Computed values

## zincblende silicon carbide
PBE+rVV10L results
calculated band gap: 1.33 eV
experiment: band gap = 2.39 eV (3C, 298 K)

## indium monoselenide [Pnnm], (001)-oriented surface, d_slab = 8.3 Å
PBEsol+D3(BJ) results
remark: doubtful
calculated band gap: 1.14 eV
experiment: bulk InSe (γ (InSe-I)): band gap = 1.27 eV (298 K)